Computed values

## CdSn2O5 (Cmcm), biaxially strained by -1.5% in the (001) plane
PBE0 results
computed bandgap: 2.65 eV

## MgIn2N2F2 (F-43m)
GGA-PBE results
cell volume per atom: 15.2 A^3/atom

## ThCr2Si2-type BaNi2As2, biaxially strained by +1.5% in the (001) plane
GGA-PBEsol results
Fermi-level density of states: 0.726 states/eV per atom
strain energy E_s: 2.178 meV atom⁻¹
average of the two in-plane principal stresses (tension taken as positive): 1.367 GPa

## W3SnC (Pm-3m)
GGA-PBEsol results
E_form: 0.35 eV atom⁻¹

## Mg6O5S (P2/m), -2.25% uniaxial strain along [010]
GGA-PBEsol results
m_e*: 0.32 m₀

## GaNbS2Se2 (Pm)
PBE+D3(BJ) results
crystallographic density D_x: 4.943 g/cm3
average distance from each atom to its closest neighbor: 2.429 Å
cell length a: 5.781 Å
b-axis length: 3.474 Å
unit-cell edge length c: 6.449 Å
β (conventional cell): 93.80 deg

## PdNiSi2 (P2_1/m), biaxially strained by +0.75% in the (001) plane
GGA-PBEsol results
longest Si–neighbour distance in the first coordination sphere: 2.746 Å
perpendicular strain ε_⊥ along the (001) normal: -0.532 %

## SnSi11 (Cm), -2.25% uniaxial strain along [001]
GFN1-xTB (tight binding) results
m_e*: 0.41 m₀

## SmNiGe3 (Cmmm)
GGA-PBE results
cell length a: 4.128 Å
b-axis length: 21.82 Å
unit-cell edge length c: 4.150 Å

## CoNiSi (P63/mmc)
revPBE results
cell volume per atom: 11.0 A^3/atom

## MoSSe (P-6m2), biaxially strained by +1.6% in the (0001) plane
PET-MAD-S 1.6+D3(BJ) (machine-learned potential) results
cell volume per atom: 19.6 A^3/atom

## CdInAlO4 (R3m), +1% axial strain in the [11-20] direction
GGA-PBEsol results
average transverse strain: -0.334 %

## Ta3Ga2 (P4/mbm)
rSCAN results
density of states within about 0.2 eV of the Fermi energy: 0.300 states/eV per atom

## HfSnC2 (Cm), strained +4.5% in shear between [010] and [001]
GGA-PBE results
average distance from each atom to its closest neighbor: 2.181 Å
smallest first-neighbour distance of hafnium: 2.172 Å
longest Hf–neighbour distance in the first coordination sphere: 2.195 Å

## cuprite (Cu2O)
LDA results
m_e*: 0.92 m₀
experiment: electron mass 0.99 m_e

## NaCl-type CeO
GGA-PBEsol results
cell length a: 4.914 Å
crystallographic density D_x: 8.740 g/cm3
average distance from each atom to its closest neighbor: 2.457 Å
smallest first-neighbour distance of oxygen: 2.457 Å
longest O–neighbour distance in the first coordination sphere: 2.457 Å
experiment: a = 5.089 Å (rock salt, phase prepared at high pressure), density 7.9 g/cm³

## Na2Au2PbGe (Cm)
GGA-PBE results
cell volume per atom: 23.7 A^3/atom

## TaNb5N6 (Cm), +3% biaxial strain parallel to (001), zero out-of-plane strain
GGA-PBEsol results
computed bandgap: 0.00 eV

## Pd2Au3 (P4/mmm)
LDA results
crystallographic density D_x: 16.99 g/cm3
average distance from each atom to its closest neighbor: 2.731 Å
cell length a: 3.248 Å
unit-cell edge length c: 14.89 Å
average distance from the Au site to its first coordination shell: 2.797 Å

## Sr2TiSnO6 (Fm-3m), +2% biaxial strain parallel to (001), zero out-of-plane strain
GGA-PBEsol results
average distance from each atom to its closest neighbor: 2.148 Å
smallest first-neighbour distance of tin: 2.037 Å
longest Sn–neighbour distance in the first coordination sphere: 2.073 Å

## HfZr2Fe (P4/mmm)
PET-OMat-S (machine-learned potential) results
cell volume per atom: 19.3 A^3/atom

## cubic perovskite BaMoO3 (Pm-3m), at 6 GPa
GGA-PBEsol results
cell volume per atom: 12.5 A^3/atom

## LaLuTaNbO8 (P2)
LAK results
direction-averaged hole mass m_h (harmonic mean): 2.007 m₀

## Ruddlesden-Popper Sr3Mo2O7, biaxially strained by -1% in the (001) plane
PET-OMAD-S (machine-learned potential) results
strain energy E_s: 2.698 meV atom⁻¹
average of the two in-plane principal stresses (tension taken as positive): -3.266 GPa